Calculated properties

MVS run on LaFe3B4O12 (space group R32) (remark: not the ground state) finished: computed widest gap near the Fermi level = 1.697 eV, computed gap between filled and empty levels = 1.697 eV
vdW-DF2 run on titanium germanide TiGe (space group Cmcm) (remark: doubtful: it includes the strain energy of another functional's geometry) finished: energy of formation = -0.3 eV per atom
PBEsol run on Hg2Zn2STe3 (space group Cm) finished: shear modulus (Hill average) = 17.87 GPa, Young's modulus (Hill average) = 47.74 GPa, Poisson's ratio (Hill average) = 0.336, longitudinal speed of sound in a polycrystal = 3.253 km/s, transverse speed of sound in a polycrystal = 1.616 km/s, elastic Debye temperature = 176.3 K
HSE06 run on intermetallic CaMgAg4 (space group F-43m), cadmium dopant on a magnesium site (CdMg), 1 out of 4 (remark: doubtful: it includes the strain energy of another functional's geometry) finished: substitution energy = 0.0 eV
SevenNet-l3i5+D3(BJ) (machine-learned potential) run on In4P3As (space group P-4m2), neutral P vacancy (site 1 of 2), 32-atom cell, from the pure elements finished: defect formation energy = 2.1 eV
DD-RSH-CAM run on Cs3GeF7 (space group P4/mbm), neutral cesium self-interstitial (Cs_i), 44-atom supercell (remark: doubtful) finished: computed widest gap near the Fermi level = 5.511 eV
r2SCAN run on intermetallic Co6Ga5Al (space group Cmmm), (010) face, 6.0 Å slab finished: mean distance to the nearest neighbour = 2.423 Å, distance between the film's outermost nuclei = 4.310 Å, shortest distance between two atoms = 2.381 Å
HSE06 run on magnesium cadmium zinc selenide MgCd2ZnSe4 (space group Pm), neutral zinc on the magnesium site (ZnMg), 32-atom supercell finished: computed widest gap near the Fermi level = 1.971 eV, computed gap between filled and empty levels = 1.971 eV
PBEsol run on Ta3TiC4, (11-20) film, about 8 Å thick ({110} on the underlying cubic axes), with V for the outermost Ta finished: work function = 4.2 eV
LAK run on HfTeSe4 (space group P2/m), sheet, 2 layers finished: computed smallest direct gap = 1.186 eV
PBEsol run on Cs2NaVI6 (space group P-3m1), neutral I vacancy, 30-atom cell finished: density of states within about 0.4 eV of the Fermi level = 0.408 states/eV per atom, spin polarisation near the Fermi level = 99.95 %, net spin moment of the cell = 7 μB, largest spin moment on one atom = 2.235 μB
HSE06 run on thallium chromium lead oxide Tl2Cr2PbO8 (space group R-3m), tin dopant on a chromium site (SnCr), 1 out of 4 finished: substitution energy = 4.5 eV